DFT results

When Mo3 Se7 Ta1 Te1 (space group P3m1, No. 156) (under an applied pressure of 1.5 GPa) is calculated with rVV10, the density of states N(E) averaged over approximately E_F ± 0.4 eV is 0.259 states/eV per atom.